Simulation summary

r²SCAN run on In7Sc (space group Fm-3m, #225) finished: CIE L* = 91, a* coordinate in CIELAB color space = 1, colour coordinate b* = 0.00, CIELAB chroma C* = 1
r²SCAN run on Pu3PbH (space group Pm-3m) finished: CIE L* = 77, a* coordinate in CIELAB color space = 2, colour coordinate b* = 7, CIELAB chroma C* = 7
r²SCAN run on Pt5MnAs (space group P4/mmm, #123) finished: CIE L* = 83, a* coordinate in CIELAB color space = 0.00, colour coordinate b* = 2, CIELAB chroma C* = 2
r²SCAN run on Ti3Ru2Sn3 (space group P-62m) finished: CIE L* = 80, a* coordinate in CIELAB color space = -2, colour coordinate b* = 2, CIELAB chroma C* = 3
r²SCAN run on TiP2 (space group I4/mcm) finished: CIE L* = 76, a* coordinate in CIELAB color space = -3, colour coordinate b* = 3, CIELAB chroma C* = 4
r²SCAN run on PdCa4Sr (space group Immm, #71) finished: CIE L* = 86, a* coordinate in CIELAB color space = -1, colour coordinate b* = 12, CIELAB chroma C* = 12
r²SCAN run on Ca2MgPd4As3 (space group P-4m2) finished: CIE L* = 74, a* coordinate in CIELAB color space = -2, colour coordinate b* = 13, CIELAB chroma C* = 13
r²SCAN run on CeCo3B2 (space group P6/mmm) finished: CIE L* = 80, a* coordinate in CIELAB color space = -1, colour coordinate b* = 1, CIELAB chroma C* = 1
r²SCAN run on AlNi2Tm2 (space group Immm, #71) finished: CIE L* = 79, a* coordinate in CIELAB color space = 1, colour coordinate b* = 3, CIELAB chroma C* = 3
r²SCAN run on Ni2Nb3 (space group I4/mmm, #139) finished: CIE L* = 81, a* coordinate in CIELAB color space = -2, colour coordinate b* = 1, CIELAB chroma C* = 2
r²SCAN run on Sr2AuSi2 (space group C2/m) finished: CIE L* = 70, a* coordinate in CIELAB color space = -2, colour coordinate b* = 0.00, CIELAB chroma C* = 2
r²SCAN run on Cr4GeSiC2 (space group P-6m2, #187) finished: CIE L* = 75, a* coordinate in CIELAB color space = 2, colour coordinate b* = 2, CIELAB chroma C* = 3
r²SCAN run on Mo4VSi3 (space group I4/mcm, #140) finished: CIE L* = 78, a* coordinate in CIELAB color space = 2, colour coordinate b* = 0.00, CIELAB chroma C* = 2
r²SCAN run on Zn8Ca3 (space group Immm, #71) finished: CIE L* = 90, a* coordinate in CIELAB color space = 0.00, colour coordinate b* = 8, CIELAB chroma C* = 8
r²SCAN run on Sc4BBr5 (space group C2/m, #12) finished: CIE L* = 54, a* coordinate in CIELAB color space = 5, colour coordinate b* = 9, CIELAB chroma C* = 11
r²SCAN run on Sc4GeTe2S (space group P2/m, #10) finished: CIE L* = 67, a* coordinate in CIELAB color space = 2, colour coordinate b* = 5, CIELAB chroma C* = 5